First-principles data

C2H9AgN2O2 in No. 14 was studied in r²SCAN+rVV10, where its energy of formation equals -0.50 eV per atom.